CCHCH(O)CHCHC* + O* -> CCHCHC(O)CHC* + OH* on Ru (10-15) by harmonic transition-state theory on RPBE//rev-vdW-DF2 (remark: a much lower path may exist) -> log10 of the forward rate coefficient in s⁻¹ per surface site at 200 °C, for unit coverages of the reactants -7.3, log10 of the forward rate coefficient in s⁻¹ per surface site at 300 °C, for unit coverages of the reactants -3.7, log10 of the forward rate coefficient in s⁻¹ per surface site at 400 °C, for unit coverages of the reactants -1.1, lg(k_rev/s⁻¹) at 300 °C, site-normalised, unit coverages -7.5
reaction Mo((CH3)3CN)* → Mo* + (CH3)3CN* on Mo(110) precovered with 10.7 O per nm², 1.12 nm² cell by harmonic transition-state theory on RPBE//rev-vdW-DF2 (remark: the layer rearranges into a higher form than its reference, and a lower one may exist; the layer has a lower arrangement that the search missed; no saddle, and the path may rise further) -> log10 of the forward rate constant in s⁻¹ at 200 °C 6.5, log10 of the forward rate constant in s⁻¹ at 300 °C 7.4, log10 of the forward rate constant in s⁻¹ at 400 °C 8.1
CH3CH2C(O)CHCHC* + O* -> CH3CHC(O)CHCHC* + OH* on Rh (211) by harmonic transition-state theory on optB88-vdW//rev-vdW-DF2 (remark: the same calculation in rev-vdW-DF2 missed its lab check on barriers) -> log10 of the forward rate coefficient in s⁻¹ per surface site at 200 °C, for unit coverages of the reactants 3.0, log10 of the forward rate coefficient in s⁻¹ per surface site at 300 °C, for unit coverages of the reactants 4.8, log10 of the forward rate coefficient in s⁻¹ per surface site at 400 °C, for unit coverages of the reactants 6.1, lg(k_rev/s⁻¹) at 300 °C, site-normalised, unit coverages 2.2
reaction Ir(MeCp)(chd)* + H* → Ir(chd)* + MeCpH* on Ir(211), MeCpH: 1-methylcyclopentadiene, chd: 1,3-cyclohexadiene by harmonic transition-state theory on r²SCAN+rVV10//rev-vdW-DF2 (remark: the same calculation in rev-vdW-DF2 missed its lab check on barriers; the saddle is only one stage's, and another may be higher; DFT didn't follow the whole path) -> log10 of the forward rate coefficient in s⁻¹ per surface site at 200 °C, for unit coverages of the reactants -12.1, log10 of the forward rate coefficient in s⁻¹ per surface site at 300 °C, for unit coverages of the reactants -7.7, log10 of the forward rate coefficient in s⁻¹ per surface site at 400 °C, for unit coverages of the reactants -4.7, lg(k_rev/s⁻¹) at 300 °C, site-normalised, unit coverages -16.1